DFT (r2SCAN) run on CaPdP2O6 in R3 finished: ε(0) = 5.7
rVV10 run on ZrSnPtS6 in P3m1 finished: incompressibility = 43 GPa
PET-OMat-S+D3(BJ) (machine-learned potential) run on CaTc2O8 in P-3m1 finished: C44 = 26.02 GPa, Poisson's ratio from the Hill-averaged bulk and shear moduli = 0.205
PET-OMAD-S (machine-learned potential) run on GaAl2As3 in I-4m2, +2.4% biaxial strain in the (110) plane, other dimensions held finished: strain-induced change in total energy = 11.46 meV atom⁻¹, mean in-plane stress σ_∥ (positive = tensile) = 3.192 GPa
rSCAN run on HfIrRh₂ in P4/mmm, #123 finished: ΔE_f = -0.80 eV per atom
PBEsol+SOC run on TiFeIrZn in F4̄3m, #216 finished: total magnetic moment per atom = 0.22 μB per atom
DFT (r2SCAN) run on HgZnSeS in Cc, #9, uniaxial strain ε = +2.4% along [010] (remark: without LO-TO splitting) finished: highest phonon wavenumber at q = 0 (without LO–TO splitting) = 301 cm-1
DFT (r2SCAN) run on AgCuZnSiTe₄ in I4̄, #82 finished: V/N = 28.2 Å^3/atom
DFT (r2SCAN) run on B₇P₂N₃Sb₂ in R3m, #160 finished: D(E) averaged from about 0.4 eV below to about 0.4 eV above E_F = 0.134 states/eV per atom
DFT (r2SCAN) run on MgMnNi₄Au₂N₂ in I4/mmm, #139, (100) in-plane biaxial strain of -3% (remark: not the ground state) finished: total magnetic moment per atom = 0.38 μB per atom
GFN1-xTB (tight binding) run on SnSi₃ in Cm, #8, (001) in-plane biaxial strain of +3% finished: strain-induced change in total energy = 16.16 meV atom⁻¹, mean in-plane stress σ_∥ (positive = tensile) = 3.495 GPa
DFT-PBEsol run on NaAlSe₂ in R3̄m, #166 finished: lowest zone-center optical phonon frequency (negative if imaginary) = 114.3 cm-1, mean clamped-ion dielectric constant = 6.524, isotropic average of the lattice thermal conductivity tensor at 300 K = 3.781 W m⁻¹ K⁻¹, κ_L perpendicular to c at 300 K = 4.581 W m⁻¹ K⁻¹, c-axis κ_lat at 300 K = 2.181 W m⁻¹ K⁻¹, mean phonon thermal conductivity κ_ph at 300 K, excluding phonon-isotope scattering = 3.844 W m⁻¹ K⁻¹
DFT (r2SCAN) run on Sc4PAsBiSb in P2/m finished: D(E) averaged from about 0.2 eV below to about 0.2 eV above E_F = 0.185 states/eV per atom
PET-OMAD-S (machine-learned potential) run on Sn₄S₆TeSe in Cm, #8 (remark: doubtful: it includes the strain energy of another functional's geometry) finished: ΔE_f = -0.36 eV per atom
DFT-PBEsol run on Mg₂Cd₂HgSe₅ in Imm2, #44 (remark: doubtful) finished: mean clamped-ion dielectric constant = 6.993, direction-averaged n(0) = 2.644
SCAN run on SrPbFeTaO₆ in F4̄3m, #216 (remark: not the ground state) finished: V/N = 12.6 Å^3/atom